rev-vdW-DF2 gives the loss of one H atom from adsorbed NH<sub>2</sub> to the Mo(110) surface, leaving NH* and H* (remark: this method missed its lab check) an activation barrier from the adsorbed reactant of 0.52 eV.
CCSD(T)//PBE0-D3(BJ) predicts that the gas-phase reaction BH2(NEtMe) → BH + HNEtMe (remark: not checked against measurements; the saddle lies below the separated products) has an activation enthalpy at 298 K (one step) of 434.4 kJ/mol.
HSE06 hybrid DFT predicts that interstitial C in wurtzite AlN (P63mc) (net spin 2 μB at charge 0 and 1 μB at charge -1, in a metastable form at charge 0) (remark: the spin is unsure; such barriers missed their lab check, and real ones can be far lower) has a classical capture barrier from the configuration-coordinate curves (electron capture at charge 0) of 0.17 eV, a Marcus capture barrier (electron capture at charge 0) of 0.18 eV and a Marcus capture barrier (hole capture at charge -1) of 1.37 eV.
r2SCAN meta-GGA predicts that an In atom (bonded to 5 O; 3.93 Å from the defect) at an O vacancy holding one H (charge +1; as H on metal; the missing O was bonded to 4 In; nearest metals In at 2.0 Å, In at 2.1 Å, In at 2.2 Å, In at 2.8 Å and In at 3.7 Å) in amorphous indium gallium zinc oxide with an atomic ratio of In:Ga:Zn = 4:1:1 (remark: not checked against measurements; a learned potential made the glass; without the cell's charged background, about 0.2 eV higher per unit of positive charge; with the core hole its sign may differ) has an initial-state In 1s binding-energy shift (relative to its element's mean in the defect-free film) of 0.52 eV and an initial-state In 1s binding-energy shift (relative to the same atom without the defect) of -0.01 eV.
r2SCAN meta-GGA predicts that one added water molecule (whole or as two hydroxyls) in amorphous Ga-Zn oxide (Ga:Zn = 1:1) (charge 0, as two hydroxyls, with O bonded to Ga at 1.88 Å, Ga at 1.98 Å, and O bonded to Ga at 2.00 Å, Ga at 2.14 Å, Ga at 2.20 Å) (remark: a learned potential made the glass) has a highest harmonic wavenumber of the defect's atoms, with the host held of 3764 cm-1 and a mean Bader charge of that O of -1.29 e.
LAK on r2SCAN+rVV10 geometries gives 2H-WS<sub>2</sub> (space group P63/mmc) with V replacing 4.17% of the W atoms (7.7×10²⁰ cm⁻³) (periodically doped bulk layered solid, neutral dopants, cell held at the pristine r2SCAN+rVV10 size and shape, no spin-orbit interaction) (remark: not checked against measurements) a band velocity relative to the undoped band's (corrected for the array's band folding, at the Fermi surface) of 0.96, a spectral weight kept by the unfolded band (at the Fermi surface) of 88 %, a share of the band on V (at the Fermi surface) of 12 % and a share of the band on the replaced atom before doping (at the Fermi surface) of 2.9 %.
LAK on r2SCAN geometries predicts that an O atom (bonded to 1 In and 2 Zn; 3.22 Å from the defect) at an O vacancy holding one H (charge +1; as H on metal; the missing O was bonded to 1 In, 2 Ga and 1 Zn; nearest metals Ga at 1.7 Å, In at 2.5 Å, Ga at 2.6 Å, Zn at 2.7 Å and Ga at 3.4 Å) in a-InGaZnO<sub>4</sub> (low density, 5.53 g/cc) (remark: such values missed their lab check; a learned potential made the glass) has a quadrupole coupling C_Q of ¹⁷O of 4.94 MHz.
LAK + a wind-force scattering model gives the vacancy-mediated Mo self-diffusion jump in Mo<sub>3</sub>Al<sub>8</sub> (C2/m, No. 12) (3.68 Å hop from Mo 2a to Mo 4i, jump vector (0.09, 0, -0.34) in fractional coordinates, β = 101°) (remark: the same calculation in r2SCAN missed its lab check; the scattering model may not suit this case; may be far off, as the crystal has few carriers; another atom leaves its site on the way; the calculated sign isn't robust; its sign is often wrong in transition metals) an electron-wind coefficient K, the wind's effective charge times the resistivity (negative if pushed along the electron flow) (current along the jump) of 473 μΩ cm.
r2SCAN+rVV10 gives the reaction N-H* + GaMe3 → N-GaMe2* + CH4 (first ligand exchange) on β-Si<sub>3</sub>N<sub>4</sub> (0001) surface with NH<sub>2</sub> and NH densities of 6.0 and 6.0 nm⁻², respectively (1.50 nm² supercell) a H-C distance at the transition state (a bond that the reaction forms) of 1.43 Å, a Ga-N distance at the transition state (a bond that the reaction forms) of 2.00 Å, a N-H distance at the transition state (a bond that the reaction breaks) of 1.34 Å, a Ga-C distance at the transition state (a bond that the reaction breaks) of 2.26 Å and a lower bound on the transition state's imaginary frequency of 1450 cm-1.
HSE06 hybrid DFT predicts that Be on Hf's site in monoclinic HfO2 (P21/c) (net spin 1 μB at charge -1 and 0 μB at charge -2) (remark: it has rearranged away from the named sites; one charge is never the lowest (negative U)) has a mass-weighted displacement ΔQ between the charge states (-1/-2) of 3.20 amu^½ Å and a largest displacement of an atom between the charge states (-1/-2) of 0.18 Å.
r2SCAN ΔSCF predicts that a Ni interstitial defect in silicon (Si) (charge 0, atom: Si with 1 Ni at 2.29 Å and 4 Si at 2.34 to 2.42 Å, 2.3 Å from the defect) (remark: such values missed their lab check; one k-point can split like atoms by about 0.3 eV; the frozen core may make Si's shifts 10 to 20% too large) has a core-level Si 2p binding-energy shift (relative to the perfect crystal) of 0.04 eV, an initial-state part of the Si 2p shift (relative to the perfect crystal) of 0.07 eV and a final-state (screening) part of the Si 2p shift (relative to the perfect crystal) of -0.03 eV.
HSE06 hybrid DFT predicts that Al on Zn's site in ZnTe (F-43m) (with the pure elements as reservoirs) (remark: not checked against measurements) has a formation energy with Fermi level in mid gap of 0.47 eV, a most stable charge with Fermi level in mid gap of 1 e, a formation energy with Fermi level at valence band top (charge +1) of -0.69 eV and a formation energy with Fermi level at valence band top (charge -1) of 3.79 eV.
DD-PBE0 on HSE06 geometries predicts that Zn replacing Al in α-alumina (charge +1, spin 1, about C3 symmetry, nucleus: Al with 6 O at 1.84 to 1.99 Å, 1.99 Å from the atom with the most spin) (remark: the isotropic part lacks core polarization) has an isotropic ²⁷Al hyperfine coupling a of -8.75 MHz and an axial ²⁷Al hyperfine coupling b (A∥ = a + 2b) of 0.17 MHz.
transition-state theory on rev-vdW-DF2//r2SCAN+rVV10 (no better than guessing on published processes) gives the initial uptake of bis(ethylcyclopentadienyl)ruthenium after the inhibitor ethanol (100 Pa; a full layer wherever it stays) on adsorbate-free Co(0001) against model SiOCH (methylated a-SiO<sub>2</sub>, 2.8 Si-bound CH<sub>3</sub> and 1.4 OH per square nanometre) (P<sub>prec</sub> = 10 Pa) (remark: this method missed its lab check on sticking probabilities; first steps on ideal surfaces, not a film's selectivity; one patch of a glass that a learned potential made; the slab may have a lower form; this approach missed its lab check on selectivity; uptake on Co(0001) is rough; uptake on SiOCH is rough) a log10 of the uptake rate on Co(0001) over that on SiOCH (250 °C) of -8.4 and a log10 of the uptake rate on Co(0001) over that on SiOCH (350 °C) of -7.8.
ωB97X-D3(BJ) gives gaseous MnCl3⁻ (sextet, anion of: manganese trichloride) a Mn-Cl distance (center to ligand) of 2.297 Å and a Cl-Mn-Cl angle of 120 degrees.
transition-state theory on optB88-vdW//r2SCAN+rVV10 predicts that tetrakis(dimethylamido)hafnium adsorbed on a full inhibitor layer of ethanol (bound by EtOH + OH* → C2H5O* + H2O; 3.4 per nm²) on amorphous MoO<sub>3</sub> surface bearing 4.1 OH groups per square nanometer, a model of the native oxide on Mo metal (surface cell area 1.46 nm²) (remark: not checked against measurements; its electronic state is in doubt; one patch of a glass that a learned potential made; with estimated vibrations) has a Arrhenius activation energy of molecular desorption (250 °C) of 1.74 eV, a log10 of the rate constant of molecular desorption in s⁻¹ (150 °C) of -0.3, a log10 of the rate constant of molecular desorption in s⁻¹ (250 °C) of 3.7 and a log10 of the rate constant of molecular desorption in s⁻¹ (350 °C) of 6.3.